First-principles data

Calculations on the etch step (*Ge)2(*SiH)Ge• + SF4(g) → (*Ge)2(*SiH)GeF + SF3(g) (the dangling bond taking F from SF4) on Si0.5Ge0.5(100)-(2×1), with one H on each dimer atom (1.22 nm² cell) with r²SCAN+rVV10 (remark: not checked against measurements; one random arrangement of the alloy) yield an adsorption energy before reaction (negative if bound) of -0.52 eV and a reaction energy (from the separated reactants to the adsorbed products, before desorption) of -1.17 eV. With RPBE//r²SCAN+rVV10, we obtain for the etch step (*Ge)2(*GeH)GeI + I(g) → (*Ge)2GeI2 + *GeH• (I• breaking the Ge-Ge dimer bond) on H-terminated Ge(100)-(2×1), one H per dimer atom (in-plane supercell area: 1.28 nm2) (remark: not checked against measurements; the radical is already chemically bound; without the halogen atom's spin-orbit coupling) an adsorption energy before reaction (negative if bound) of -0.42 eV. With HSE06-D3(BJ)//r²SCAN+rVV10, we obtain for the reaction O-GaEt2* + H2O → O-GaEt(OH)* + C2H6 (co-reactant's ligand exchange; following O-H* + GaEt3 → O-GaEt2* + C2H6; the grafted Ga is bonded to one O and one OH of the surface) on hydroxylated bixbyite In2O3(111), with 3.4 bridging OH per nm² (1.78 nm² cell) (remark: not checked against measurements) an adsorption energy before reaction (negative if bound) of -1.04 eV, a reaction energy (from the separated reactants to the separated products) of -0.70 eV, a reaction energy (from the separated reactants to the separated products, at the best site found) of -1.10 eV, a reaction energy (from the separated reactants to the adsorbed products, before desorption) of -1.03 eV and a desorption energy of the gaseous product of 0.34 eV. Calculations on the etch step SF6(g) → F (on 1 Si) + SF5 (on 1 N and 1 Si) (SF6 breaking its S-F bond) on bare β-Si$_{3}$N$_{4}$(0001) slab (lateral cell size: 1.50 nm²) with r²SCAN+rVV10 (remark: not checked against measurements; the surface is metastable, as it has a lower form) yield an adsorption energy before reaction (negative if bound) of -0.25 eV and a reaction energy (from the separated reactants to the product) of -4.44 eV.